TiTaNbIr (110) (No. 216), 13.4 Å film by MS-B86bl -> theoretical bandgap 0.0 eV
MoZnInF6 (P312), (11-20) surface, 5.5 Å film by hybrid DFT (HSE06) -> theoretical bandgap 3.2 eV
La2VAsO8 (No. 119) by DFT (PBEsol) -> theoretical bandgap 3.5 eV
Ca2CdBi2 (100) (No. 36), 9.5 Å film by hybrid DFT (HSE06) -> theoretical bandgap 0.7 eV
InTaO3 (010) (No. 12), 8.3 Å film by HISS -> theoretical bandgap 2.4 eV
Cu4Ni (No. 87) by r²SCAN+rVV10 -> theoretical bandgap 0.0 eV; vs measured: Cu0.8Ni0.2 (alloy): band gap = 0 eV (metallic, no gap)
Zr3Ir2NiZnAl2 (010) (No. 38), 12.2 Å film by hybrid DFT (HSE06) -> theoretical bandgap 0.0 eV
BaCuAs (100) (No. 109), 6.6 Å film by rev-vdW-DF2 -> theoretical bandgap 0.0 eV
Ir2SbAsS2 (No. 4) by rSCAN -> theoretical bandgap 1.6 eV
MgAuBiTe3 (No. 11) by DFT (PBEsol) -> theoretical bandgap 0.0 eV
SrPtWO6 (No. 149) by DFT (r2SCAN) -> theoretical bandgap 2.2 eV
Ca6ZnAl (100) (No. 139), 10.5 Å film by hybrid DFT (HSE06) -> theoretical bandgap 0.0 eV
Ag2Cu3 (001) (No. 129), 16.4 Å film by hybrid DFT (HSE06) -> theoretical bandgap 0.0 eV
V3WMn4 (Pmmm) by DFT (r2SCAN) -> theoretical bandgap 0.0 eV
CaZnAs (110) (No. 12), 11.6 Å film by hybrid DFT (HSE06) -> theoretical bandgap 0.5 eV
PbCdSnTe3 (Imm2), (100) surface, 4.4 Å film by HSEsol+SOC (remark: doubtful: the k-points may have missed a band edge, or a crossing of bands) -> theoretical bandgap 1.2 eV